Calculated properties

Task: estimate the GGA-PBEsol result for cobalt replacing chromium (CoCr) in a sheet of CrPS3Te (1 out of 6).
Answer: M_tot per cell 15 Bohr magnetons and maximum atom-resolved spin moment 2.681 Bohr magnetons

Task: estimate the GGA-PBEsol result for an AlCoIrMg(110) slab (F-43m) (4.2 Å thick film).
Answer: γ_surf 1.79 J m⁻²

Task: estimate the HSE06 hybrid DFT result for Cd2ZnHg3S3Se3 (Cm) (remark: doubtful: the k-mesh, or the interpolation on it, may be too coarse).
Answer: 589 nm reflectivity 22.83 %, optical constant n at 589 nm 2.761 and imaginary part of the refractive index at 589 nm 0.408

Q: What does GGA-PBEsol give for an ordered CoGa0.2Al0.8(110) slab (P4/mmm) (8.0 Å thick film)?
A: The γ_surf is 2.30 J m⁻².

Q: What does HSEsol give for a CuMn4S8(001) slab (F-43m) (4.6 Å thick film) (remark: not the ground state)?
A: The maximum atom-resolved spin moment is 3.719 Bohr magnetons.

Q: What does HSE06 hybrid DFT give for GaAlHgSe2 (C2/m)?
A: The calculated band gap Eg is 1.86 eV.

Q: What does HSE06 hybrid DFT give for a SnV2(100) slab (I4/mmm) (8.1 Å thick film)?
A: The workfunction is 3.81 eV.

Q: What does HSE06 hybrid DFT give for TaAgCu2SSe3 (Cm)?
A: The conduction-band effective mass is 1.01 mₑ.

Task: estimate the r2SCAN meta-GGA result for a CuRbTe3(001) slab (C2/c) (3.8 Å thick film).
Answer: mean NN distance 2.700 Å, film thickness (nucleus to nucleus) 2.651 Å and shortest interatomic distance 2.486 Å

Task: estimate the HISS result for Pd2Te3 (R-3c).
Answer: calculated band gap Eg 0.00 eV

Q: What does PBEsol+DMFT give for Cs3CoH6 (Fm-3m)?
A: The highest long-lived on-site d-electron moment in the paramagnetic (PM) phase is 0.029 Bohr magnetons and the instantaneous d-shell moment (maximum over sites) is 1.172 Bohr magnetons.

Q: What does PET-OMAD-S (machine-learned potential) give for a neutral Al vacancy in Mg5PdAl (P4/mmm) (56-atom cell, from the pure elements)?
A: The formation energy E_f is 0.92 eV.